DFT results

Formula & Case & Theory & Remark & Result \\
\hline
Si$_{2}$N$_{2}$O & recoiling Si atom, sinoite-type, c < b < a setting, N_3O_1 site, 200-atom supercell, 0 K, PKA directed ~3° from a back-bond direction pointing away from that neighbour, 68° from a nearest-neighbour bond direction, 81° to the c axis, impact parameter 1.6 Å to the N atom 0.7 Å ahead, one run with a 42.8 eV PKA & r2SCAN molecular dynamics & - & kinetic energy of the struck atom (at 3.28 fs) 39.72 eV; kinetic energy of the struck atom (at 5.29 fs) 37.51 eV; kinetic energy of the struck atom (at 7.35 fs) 35.53 eV; kinetic energy of the struck atom (at 10.92 fs) 31.81 eV; kinetic energy of the struck atom (at 16.25 fs) 26.67 eV; kinetic energy of the struck atom (at 24.68 fs) 21.63 eV \\
amorphous InGaZnO4 of low density (5.24 g/cm³) & Ga atom (bonded to 4 O; 2.79 Å from the defect) at an O vacancy with one H 2.5 Å away (charge -1; as H on metal; the missing O was bonded to 2 In and 2 Zn; the metals nearest to the vacant site are In at 1.7 Å, Zn at 1.8 Å, In at 2.1 Å, Zn at 2.3 Å and Ga at 3.4 Å) & r2SCAN & such values missed their lab check; a learned potential made the glass; it may ionize in a larger cell; metals trap two of the electrons, and in HSE06 such forms are almost never as stable as charge +1 & quadrupole coupling C_Q of ⁷¹Ga 15.2 MHz; field-gradient asymmetry η 0.43 \\
amorphous In-Zn oxide (In:Zn = 1:5) & O atom (neighbours Zn at 2.07 Å (which has 3 O), Zn at 2.11 Å (5 O), Zn at 2.11 Å (4 O), Zn at 2.14 Å (4 O), In at 2.24 Å (6 O); 2.58 Å from the defect) at an O vacancy (charge 0; the missing O was bonded to 4 Zn; nearest metals Zn at 1.7 Å, Zn at 1.7 Å, Zn at 1.8 Å, Zn at 2.4 Å and Zn at 3.2 Å), 1 eV broadening, energy scale calibrated to ZnO's measured peak & r2SCAN with half a core hole & not checked against measurements; a learned potential made the glass & peak cross-section of the O K-edge absorption (1st of 2 peaks) 1.11 Mb; peak cross-section of the O K-edge absorption (2nd of 2 peaks) 1.00 Mb \\
the reaction Al(C2H5)Cl2* → AlCl2* + C2H5* on Al-terminated NiAl(100) & - & RPBE//rev-vdW-DF2 & this method puts whole depositions too far uphill & reaction energy (each species adsorbed separately) 0.03 eV \\